Relaxed structures from a DFT study of one impact of a neutral 25 eV O atom on bare Cu(111); incident along the normal, on a line that passes 0.71 Å from Cu at the top and 1.90 Å from Cu at the top

They can include metastable forms, forms that only their symmetry keeps from distorting, and reference structures, such as a clean host or a free molecule. Many lattices were held, and may come from another functional. Learned potentials proposed many of the starting structures, and made any amorphous part.

A slab after an impact (155 Cu atoms), relaxed in r2SCAN with the first 31 atoms held:
155
Lattice="13.0813 5.035 0 -10.9011 8.8113 0 0 0 22.2" pbc="T T F"
Cu 0.727 1.259 2
Cu -1.453 2.518 2
Cu 2.907 2.518 2
Cu -3.634 3.776 2
Cu 0.727 3.776 2
Cu 5.087 3.776 2
Cu 9.448 3.776 2
Cu -5.814 5.035 2
Cu -1.454 5.035 2
Cu 2.907 5.035 2
Cu 7.267 5.035 2
Cu 11.628 5.035 2
Cu -3.634 6.294 2
Cu 0.727 6.294 2
Cu 5.087 6.294 2
Cu 9.448 6.294 2
Cu -5.814 7.552 2
Cu -1.454 7.552 2
Cu 2.907 7.552 2
Cu 7.267 7.553 2
Cu -7.994 8.811 2
Cu -3.634 8.811 2
Cu 0.727 8.811 2
Cu 5.087 8.811 2
Cu -5.814 10.07 2
Cu -1.453 10.07 2
Cu 2.907 10.07 2
Cu -3.634 11.329 2
Cu 0.727 11.329 2
Cu 5.087 11.329 2
Cu 2.907 12.587 2
Cu -0.733 1.26 4.081
Cu -2.916 2.513 4.082
Cu 1.451 2.516 4.082
Cu 5.822 2.523 4.09
Cu -0.726 3.782 4.08
Cu 3.634 3.781 4.085
Cu 7.988 3.782 4.09
Cu -2.906 5.028 4.08
Cu 1.458 5.036 4.081
Cu 5.808 5.031 4.108
Cu 10.174 5.033 4.084
Cu -5.081 6.298 4.079
Cu -0.735 6.296 4.079
Cu 3.636 6.3 4.094
Cu 7.989 6.291 4.093
Cu -7.262 7.547 4.081
Cu 1.452 7.544 4.082
Cu 5.82 7.546 4.103
Cu -2.908 7.553 4.078
Cu -9.443 8.813 4.08
Cu -5.093 8.814 4.082
Cu -0.723 8.815 4.079
Cu 3.636 8.806 4.087
Cu 7.987 8.815 4.086
Cu -7.266 10.079 4.082
Cu -2.907 10.064 4.081
Cu 1.458 10.064 4.081
Cu 5.812 10.061 4.085
Cu -0.737 11.327 4.082
Cu 3.634 11.329 4.083
Cu 1.453 12.579 4.081
Cu 2.18 1.259 6.157
Cu -0.004 2.517 6.156
Cu 4.358 2.521 6.165
Cu -2.189 3.778 6.155
Cu 2.181 3.785 6.159
Cu 6.542 3.773 6.199
Cu -4.365 5.032 6.156
Cu -0.002 5.03 6.155
Cu 4.369 5.035 6.187
Cu 8.708 5.029 6.173
Cu -6.543 6.295 6.156
Cu -2.179 6.297 6.154
Cu 2.178 6.295 6.166
Cu 6.537 6.295 6.206
Cu 10.895 6.289 6.159
Cu -8.719 7.548 6.156
Cu -4.358 7.548 6.155
Cu 4.358 7.541 6.193
Cu 8.718 7.548 6.167
Cu 0 7.55 6.154
Cu -6.533 8.817 6.157
Cu -2.188 8.811 6.155
Cu 2.183 8.81 6.162
Cu 6.541 8.805 6.179
Cu -4.36 10.076 6.163
Cu 0 10.06 6.156
Cu 4.369 10.059 6.164
Cu -2.179 11.328 6.164
Cu 2.181 11.323 6.157
Cu -0.004 12.584 6.158
Cu 2.179 13.844 6.156
Cu 0.724 1.258 8.23
Cu -1.457 2.512 8.23
Cu 2.91 2.521 8.234
Cu -3.64 3.772 8.233
Cu 0.719 3.778 8.231
Cu 9.442 3.765 8.244
Cu -5.811 5.028 8.236
Cu -1.461 5.031 8.23
Cu 2.903 5.033 8.248
Cu 11.617 5.028 8.233
Cu -3.642 6.295 8.23
Cu 0.726 6.299 8.232
Cu 9.438 6.291 8.243
Cu -1.454 7.543 8.229
Cu -5.814 7.556 8.231
Cu -7.998 8.812 8.231
Cu -3.628 8.815 8.232
Cu 0.724 8.805 8.232
Cu -5.811 10.074 8.239
Cu -1.453 10.065 8.232
Cu 2.908 10.054 8.239
Cu 0.728 11.325 8.231
Cu 5.091 11.325 8.232
Cu 2.91 12.579 8.23
Cu 5.089 3.782 8.275
Cu 7.271 5.028 8.296
Cu 5.087 6.286 8.301
Cu 2.917 7.546 8.266
Cu 7.257 7.541 8.28
Cu 5.085 8.808 8.269
Cu -3.64 11.325 8.27
Cu -0.737 1.253 10.308
Cu -2.92 2.509 10.311
Cu 1.447 2.512 10.306
Cu -0.733 3.772 10.307
Cu 3.621 3.775 10.323
Cu -2.909 5.026 10.307
Cu 1.444 5.032 10.312
Cu 10.172 5.028 10.32
Cu -5.09 6.291 10.309
Cu -0.739 6.292 10.308
Cu -7.269 7.546 10.308
Cu -2.913 7.544 10.308
Cu 1.447 7.542 10.319
Cu -9.457 8.806 10.307
Cu -5.094 8.81 10.31
Cu -0.726 8.809 10.308
Cu 7.987 8.813 10.323
Cu -7.271 10.068 10.31
Cu -2.906 10.053 10.323
Cu 1.453 10.062 10.31
Cu 5.807 10.061 10.318
Cu -0.736 11.321 10.311
Cu 3.632 11.326 10.309
Cu 1.448 12.574 10.308
Cu 5.815 2.513 10.37
Cu 7.994 3.765 10.377
Cu 5.805 5.025 10.388
Cu 3.627 6.296 10.378
Cu 7.994 6.28 10.372
Cu 5.815 7.548 10.385
Cu 3.625 8.807 10.37
